Computed values

crystal, space group, system, method, remark, result
jadeite (NaAlSi2O6), C2/c, electrons in the conduction band, HSE06 + SOC, -, thermoelectric power at 300 K and a carrier density of 1e+18 cm⁻³ -386 uV/K; thermoelectric power at 300 K and a carrier density of 1e+19 cm⁻³ -197 uV/K; thermoelectric power at 300 K and a carrier density of 1e+20 cm⁻³ -60 uV/K
Ag2CuAsS4, I-4, p-type carriers, r²SCAN + SOC, "The undoped crystal's own electrons and holes change the coefficient by 10 μV/K or more up to 10¹⁸ per cm³ at 600 K and up to 10¹⁹ at 900 K, and the second set's often at heavier doping and lower temperature too. Those values, of which some even have their sign reversed, hang on the gap, and on giving electrons and holes the same relaxation time. r2SCAN usually makes a gap too narrow. HSE06 gives these bands a gap of 1.34 eV", thermoelectric power at 300 K and a carrier density of 1e+18 cm⁻³ 636 uV/K; thermoelectric power at 300 K and a carrier density of 1e+19 cm⁻³ 439 uV/K; thermoelectric power at 300 K and a carrier density of 1e+20 cm⁻³ 250 uV/K; thermoelectric power at 300 K and a carrier density of 1e+21 cm⁻³ 98 uV/K
Mg2CdO3, Cc, p-type carriers, HSE06 + SOC, -, thermoelectric power at 300 K and a carrier density of 1e+18 cm⁻³ 732 uV/K; thermoelectric power at 300 K and a carrier density of 1e+19 cm⁻³ 534 uV/K; thermoelectric power at 300 K and a carrier density of 1e+20 cm⁻³ 337 uV/K; thermoelectric power at 300 K and a carrier density of 1e+21 cm⁻³ 150 uV/K
Ca2Mg2CuP3, P63/mmc, electrons in the conduction band, HSE06 + SOC, -, thermoelectric power at 300 K and a carrier density of 1e+18 cm⁻³ -493 uV/K; thermoelectric power at 300 K and a carrier density of 1e+19 cm⁻³ -297 uV/K; thermoelectric power at 300 K and a carrier density of 1e+20 cm⁻³ -121 uV/K; thermoelectric power at 300 K and a carrier density of 1e+21 cm⁻³ -34 uV/K
Ta2Mo2O11, R-3m, holes, r²SCAN + SOC, -, thermoelectric power at 300 K and a carrier density of 1e+18 cm⁻³ 784 uV/K; thermoelectric power at 300 K and a carrier density of 1e+19 cm⁻³ 586 uV/K; thermoelectric power at 300 K and a carrier density of 1e+20 cm⁻³ 389 uV/K; thermoelectric power at 300 K and a carrier density of 1e+21 cm⁻³ 196 uV/K
BaAl2Si2, I4/mmm, p-type carriers, HSE06 + SOC, -, thermoelectric power at 300 K and a carrier density of 1e+18 cm⁻³ 4 uV/K; thermoelectric power at 300 K and a carrier density of 1e+19 cm⁻³ 4 uV/K; thermoelectric power at 300 K and a carrier density of 1e+20 cm⁻³ 5 uV/K; thermoelectric power at 300 K and a carrier density of 1e+21 cm⁻³ 3 uV/K
SrThBr6, Pmma, electrons, HSE06 + SOC, -, thermoelectric power at 300 K and a carrier density of 1e+18 cm⁻³ -552 uV/K; thermoelectric power at 300 K and a carrier density of 1e+19 cm⁻³ -355 uV/K; thermoelectric power at 300 K and a carrier density of 1e+20 cm⁻³ -168 uV/K
cotunnite-type calcium hydride, -, electrons in the conduction band, HSE06 + SOC, -, thermoelectric power at 300 K and a carrier density of 1e+18 cm⁻³ -567 uV/K; thermoelectric power at 300 K and a carrier density of 1e+19 cm⁻³ -370 uV/K; thermoelectric power at 300 K and a carrier density of 1e+20 cm⁻³ -183 uV/K; thermoelectric power at 300 K and a carrier density of 1e+21 cm⁻³ -56 uV/K
Zn(OH)F, Pnma, holes, r²SCAN + SOC, -, thermoelectric power at 300 K and a carrier density of 1e+18 cm⁻³ 656 uV/K; thermoelectric power at 300 K and a carrier density of 1e+19 cm⁻³ 458 uV/K; thermoelectric power at 300 K and a carrier density of 1e+20 cm⁻³ 264 uV/K; thermoelectric power at 300 K and a carrier density of 1e+21 cm⁻³ 95 uV/K
YAgW2O8, C2/m, holes, HSE06 + SOC, -, thermoelectric power at 300 K and a carrier density of 1e+18 cm⁻³ 680 uV/K; thermoelectric power at 300 K and a carrier density of 1e+19 cm⁻³ 481 uV/K; thermoelectric power at 300 K and a carrier density of 1e+20 cm⁻³ 284 uV/K; thermoelectric power at 300 K and a carrier density of 1e+21 cm⁻³ 94 uV/K
Cu2HgSnSe2S2, C2, p-type carriers, r²SCAN + SOC, "The undoped crystal's own electrons and holes change the coefficient by 10 μV/K or more up to 10¹⁹ per cm³ at 300 K, up to 10²⁰ at 600 K and up to 10²⁰ at 900 K, and the second set's often at heavier doping and lower temperature too. Those values, of which some even have their sign reversed, hang on the gap, and on giving electrons and holes the same relaxation time. r2SCAN can close a real gap. HSE06 gives these bands a gap of 0.49 eV", thermoelectric power at 300 K and a carrier density of 1e+18 cm⁻³ -35 uV/K; thermoelectric power at 300 K and a carrier density of 1e+19 cm⁻³ 103 uV/K; thermoelectric power at 300 K and a carrier density of 1e+20 cm⁻³ 187 uV/K; thermoelectric power at 300 K and a carrier density of 1e+21 cm⁻³ 65 uV/K
HfO2 (hafnia), Pbca, electrons in the conduction band, HSE06 + SOC, -, thermoelectric power at 300 K and a carrier density of 1e+18 cm⁻³ -538 uV/K; thermoelectric power at 300 K and a carrier density of 1e+19 cm⁻³ -342 uV/K; thermoelectric power at 300 K and a carrier density of 1e+20 cm⁻³ -160 uV/K; thermoelectric power at 300 K and a carrier density of 1e+21 cm⁻³ -58 uV/K